{"compound": "rhombohedral TiNb3O6", "space_group": "#148", "method": "r²SCAN", "magnetic moment per atom [μB/atom]": 0.00}
{"compound": "trigonal ZrVCl6", "space_group": "#163", "method": "r2SCAN+U+rVV10", "remark": "the magnetic order is undecided", "magnetic moment per atom [μB/atom]": 0.00}
{"compound": "Hf2SnN MAX phase", "space_group": "#194", "method": "LDA", "elastic shear modulus [GPa]": 89, "Young's modulus [GPa]": 228}
{"compound": "orthorhombic LaCrOSe2", "space_group": "#62", "method": "an independent-particle absorption spectrum (r2SCAN, shifted to HSE06's gap)", "independent-particle birefringence Δn in the long-wavelength limit": 0.392, "spread in the absorption edge across light polarizations [eV]": 0.25, "zero-frequency IPA refractive index n(0)": 2.97, "IPA optical dielectric constant": 8.82, "photovoltaic efficiency limit for an absorber thickness of 50 nm [%]": 13.7, "calculated absorption onset offset E_onset − E_g [eV]": 0.48}
{"compound": "tetragonal Hf5ZnSb2", "space_group": "#140", "method": "r²SCAN", "formation energy per atom [eV/atom]": -0.50}
{"compound": "GaSiO3", "space_group": "I41/a", "method": "HSE06", "calculated smallest direct band-gap energy E_g,dir [eV]": 4.81}
{"compound": "monoclinic Sr3CaN2Cl2", "space_group": "#8", "method": "r²SCAN", "magnetic moment per atom [μB/atom]": 0.00}
{"compound": "LaAsO3", "space_group": "P21/m", "method": "G0W0@r2SCAN", "G0W0 Fermi surface complexity factor for holes": 3.1, "G0W0 hole effective mass along the lightest direction [m_0]": 0.67, "hole mass m_h at the G_0W_0 level (max. over directions) [m_0]": 8.48, "assured G₀W₀ valence-band complexity factor": 2.5, "assured hole density-of-states effective mass (G0W0) [m_0]": 2.15}